DFT results

compound, space group, theory, result
Y6Sn2BiTe3, #12, r²SCAN+rVV10, Y 4d electron count per atom (filled states) 2.0; centre of gravity of the occupied Y 4d states with respect to the Fermi energy -2.81 eV; Sn 5s electron count per atom (filled states) 1.4; centre of gravity of the occupied Sn 5s states with respect to the Fermi energy -7.41 eV; Sn 5p electron count per atom (filled states) 3.3; centre of gravity of the occupied Sn 5p states with respect to the Fermi energy -1.76 eV
Y2Pt4CuAs3, #115, r²SCAN, Y 4d electron count per atom (filled states) 2.1; centre of gravity of the occupied Y 4d states with respect to the Fermi energy -2.94 eV; Pt 5d electron count per atom (filled states) 8.9; centre of gravity of the occupied Pt 5d states with respect to the Fermi energy -3.95 eV; Cu 3d electron count per atom (filled states) 9.7; centre of gravity of the occupied Cu 3d states with respect to the Fermi energy -2.82 eV
Ba2YTi3O8, P4/mmm, r²SCAN+U, O 2p electron count per atom (filled states) 5.0; centre of gravity of the occupied O 2p states with respect to the Fermi energy -5.60 eV
LuNiBC, #129, r²SCAN, C 2p electron count per atom (filled states) 3.3; centre of gravity of the occupied C 2p states with respect to the Fermi energy -3.13 eV
ThSiS, #139, r²SCAN, Th 6d electron count per atom (filled states) 2.6; Th 5f electron count per atom (filled states) 0.6; centre of gravity of the occupied Th 5f states with respect to the Fermi energy -2.45 eV; Si 3p electron count per atom (filled states) 2.7; centre of gravity of the occupied Si 3p states with respect to the Fermi energy -2.47 eV; S 3p electron count per atom (filled states) 4.5
Li3LaBi2S6, #12, r²SCAN, S 3p electron count per atom (filled states) 4.9; mean energy of the filled sulfur 3p states measured from the valence band edge -2.04 eV
Rb2NpPuS4, #10, r²SCAN+rVV10, Pu 5f electron count per atom (filled states) 5.3; mean energy of the filled plutonium 5f states measured from the valence band edge -1.06 eV; S 3p electron count per atom (filled states) 4.8; mean energy of the filled sulfur 3p states measured from the valence band edge -3.27 eV
K4Pu3TiSe8, #166, r²SCAN+rVV10, K 3p electron count per atom (filled states) 6.0; mean energy of the filled potassium 3p states measured from the valence band edge -14.30 eV; Pu 6d electron count per atom (filled states) 2.0; Pu 5f electron count per atom (filled states) 5.3; mean energy of the filled plutonium 5f states measured from the valence band edge -0.77 eV; Ti 3d electron count per atom (filled states) 2.5
Sc4Pd2In5, P2/m, r²SCAN, In 5p electron count per atom (filled states) 2.3; centre of gravity of the occupied In 5p states with respect to the Fermi energy -2.67 eV
HfTa(PO4)3, #161, r²SCAN, Hf 5d electron count per atom (filled states) 1.7; mean energy of the filled hafnium 5d states measured from the valence band edge -3.87 eV; Ta 5d electron count per atom (filled states) 2.3; mean energy of the filled tantalum 5d states measured from the valence band edge -4.62 eV; P 3p electron count per atom (filled states) 1.0; mean energy of the filled phosphorus 3p states measured from the valence band edge -5.16 eV
Ba4Ag4Si2Te9, #55, r²SCAN+rVV10, Ag 4d electron count per atom (filled states) 9.9; mean energy of the filled silver 4d states measured from the valence band edge -4.41 eV; Ba 5p electron count per atom (filled states) 6.0; mean energy of the filled barium 5p states measured from the valence band edge -13.70 eV; Si 3p electron count per atom (filled states) 2.6; Te 5s electron count per atom (filled states) 1.8
Fe5Pd, #65, r²SCAN, Fe 3d electron count per atom (filled states) 6.7; centre of gravity of the occupied Fe 3d states with respect to the Fermi energy -2.71 eV; Pd 4d electron count per atom (filled states) 9.3; centre of gravity of the occupied Pd 4d states with respect to the Fermi energy -4.19 eV
Ag6ZnGa8, R-3, r²SCAN, Ag 4d electron count per atom (filled states) 9.8; centre of gravity of the occupied Ag 4d states with respect to the Fermi energy -5.25 eV; Zn 3d electron count per atom (filled states) 10; centre of gravity of the occupied Zn 3d states with respect to the Fermi energy -7.66 eV; Ga 4s electron count per atom (filled states) 1.2; centre of gravity of the occupied Ga 4s states with respect to the Fermi energy -6.38 eV
CrNiRuAl, #216, r²SCAN, Al 3p electron count per atom (filled states) 2.4; centre of gravity of the occupied Al 3p states with respect to the Fermi energy -3.90 eV
Ra2BiIrO6, Fm-3m, r²SCAN, Bi 6s electron count per atom (filled states) 1.7; centre of gravity of the occupied Bi 6s states with respect to the Fermi energy -9.08 eV; Bi 6p electron count per atom (filled states) 1.3; centre of gravity of the occupied Bi 6p states with respect to the Fermi energy -5.69 eV; Ir 5d electron count per atom (filled states) 6.4; centre of gravity of the occupied Ir 5d states with respect to the Fermi energy -4.46 eV
T′-Sm2CuO4, -, r²SCAN+U, Sm 5d electron count per atom (filled states) 1.3; mean energy of the filled samarium 5d states measured from the valence band edge -2.43 eV; Cu 3d electron count per atom (filled states) 9.2; mean energy of the filled copper 3d states measured from the valence band edge -3.88 eV; O 2p electron count per atom (filled states) 4.9; mean energy of the filled oxygen 2p states measured from the valence band edge -1.93 eV
Sc3OsC4, #71, r²SCAN, Sc 3d electron count per atom (filled states) 1.8; centre of gravity of the occupied Sc 3d states with respect to the Fermi energy -3.32 eV; Os 5d electron count per atom (filled states) 6.8; centre of gravity of the occupied Os 5d states with respect to the Fermi energy -3.31 eV; C 2p electron count per atom (filled states) 3.3; centre of gravity of the occupied C 2p states with respect to the Fermi energy -4.81 eV
Co4In, I4/m, r²SCAN, Co 3d electron count per atom (filled states) 7.8; centre of gravity of the occupied Co 3d states with respect to the Fermi energy -2.54 eV; In 5s electron count per atom (filled states) 1.3; centre of gravity of the occupied In 5s states with respect to the Fermi energy -7.13 eV; In 5p electron count per atom (filled states) 2.8; centre of gravity of the occupied In 5p states with respect to the Fermi energy -4.01 eV
ThHg3, #194, r²SCAN, Th 6d electron count per atom (filled states) 3.6; centre of gravity of the occupied Th 6d states with respect to the Fermi energy -2.28 eV; Th 5f electron count per atom (filled states) 0.5; centre of gravity of the occupied Th 5f states with respect to the Fermi energy -1.75 eV; Hg 5d electron count per atom (filled states) 9.9; centre of gravity of the occupied Hg 5d states with respect to the Fermi energy -7.63 eV
Au3Bi4, #12, r²SCAN+rVV10, Au 5d electron count per atom (filled states) 9.6; centre of gravity of the occupied Au 5d states with respect to the Fermi energy -4.88 eV; Bi 6s electron count per atom (filled states) 1.9; centre of gravity of the occupied Bi 6s states with respect to the Fermi energy -10.98 eV; Bi 6p electron count per atom (filled states) 3.2; centre of gravity of the occupied Bi 6p states with respect to the Fermi energy -2.93 eV
Mg3ZrPt4, #51, r²SCAN, Zr 4d electron count per atom (filled states) 3.1; centre of gravity of the occupied Zr 4d states with respect to the Fermi energy -3.40 eV; Pt 5d electron count per atom (filled states) 9.2; centre of gravity of the occupied Pt 5d states with respect to the Fermi energy -3.64 eV
MnAuTe4, #10, r²SCAN+rVV10, Mn 3d electron count per atom (filled states) 5.4; centre of gravity of the occupied Mn 3d states with respect to the Fermi energy -3.50 eV; Au 5d electron count per atom (filled states) 9.5; centre of gravity of the occupied Au 5d states with respect to the Fermi energy -5.07 eV; Te 5s electron count per atom (filled states) 1.9; centre of gravity of the occupied Te 5s states with respect to the Fermi energy -11.55 eV
Ca2BN2Cl, #62, r²SCAN, B 2p electron count per atom (filled states) 1.5; mean energy of the filled boron 2p states measured from the valence band edge -2.56 eV; N 2p electron count per atom (filled states) 4.5; mean energy of the filled nitrogen 2p states measured from the valence band edge -1.84 eV; Cl 3p electron count per atom (filled states) 5.7; mean energy of the filled chlorine 3p states measured from the valence band edge -3.60 eV
ordered Pd2Ge0.5Si0.5, #62, r²SCAN, Pd 4d electron count per atom (filled states) 9.3; centre of gravity of the occupied Pd 4d states with respect to the Fermi energy -3.56 eV; Ge 4s electron count per atom (filled states) 1.4; centre of gravity of the occupied Ge 4s states with respect to the Fermi energy -9.24 eV; Ge 4p electron count per atom (filled states) 2.7; centre of gravity of the occupied Ge 4p states with respect to the Fermi energy -4.06 eV
Ni4PdCu7, #2, r²SCAN, Ni 3d electron count per atom (filled states) 8.9; centre of gravity of the occupied Ni 3d states with respect to the Fermi energy -1.63 eV; Pd 4d electron count per atom (filled states) 9.5; centre of gravity of the occupied Pd 4d states with respect to the Fermi energy -3.33 eV; Cu 3d electron count per atom (filled states) 9.8; centre of gravity of the occupied Cu 3d states with respect to the Fermi energy -2.88 eV
C4H9FNO3P, #19, r²SCAN+rVV10, O 2p electron count per atom (filled states) 4.9; mean energy of the filled oxygen 2p states measured from the valence band edge -2.17 eV; N 2p electron count per atom (filled states) 4.0; mean energy of the filled nitrogen 2p states measured from the valence band edge -6.30 eV; F 2p electron count per atom (filled states) 5.3; mean energy of the filled fluorine 2p states measured from the valence band edge -4.21 eV
RhZn2Ge, #194, r²SCAN, Ge 4p electron count per atom (filled states) 3.3; centre of gravity of the occupied Ge 4p states with respect to the Fermi energy -3.90 eV
BaPd6O12, #12, r²SCAN, Ba 5p electron count per atom (filled states) 5.9; centre of gravity of the occupied Ba 5p states with respect to the Fermi energy -12.59 eV; Pd 4d electron count per atom (filled states) 8.0; centre of gravity of the occupied Pd 4d states with respect to the Fermi energy -4.60 eV; O 2p electron count per atom (filled states) 4.8; centre of gravity of the occupied O 2p states with respect to the Fermi energy -4.55 eV
Ba2Pt3ZnGa4, #115, r²SCAN, Ga 4s electron count per atom (filled states) 1.4; centre of gravity of the occupied Ga 4s states with respect to the Fermi energy -6.30 eV; Ga 4p electron count per atom (filled states) 2.4; centre of gravity of the occupied Ga 4p states with respect to the Fermi energy -3.02 eV
Y2Ti3O9, #62, r²SCAN, Y 4d electron count per atom (filled states) 1.1; mean energy of the filled yttrium 4d states measured from the valence band edge -2.76 eV; Ti 3d electron count per atom (filled states) 1.9; mean energy of the filled titanium 3d states measured from the valence band edge -3.16 eV; O 2p electron count per atom (filled states) 4.9; mean energy of the filled oxygen 2p states measured from the valence band edge -2.16 eV
KSbP2S6, #4, r²SCAN, K 3p electron count per atom (filled states) 6.0; mean energy of the filled potassium 3p states measured from the valence band edge -12.60 eV; Sb 5s electron count per atom (filled states) 1.9; mean energy of the filled antimony 5s states measured from the valence band edge -7.75 eV; Sb 5p electron count per atom (filled states) 2.3; P 3p electron count per atom (filled states) 2.9
ScZrCS, #187, r²SCAN, Sc 3d electron count per atom (filled states) 1.8; centre of gravity of the occupied Sc 3d states with respect to the Fermi energy -3.03 eV; Zr 4d electron count per atom (filled states) 2.9; C 2p electron count per atom (filled states) 3.4; centre of gravity of the occupied C 2p states with respect to the Fermi energy -2.82 eV; S 3p electron count per atom (filled states) 4.7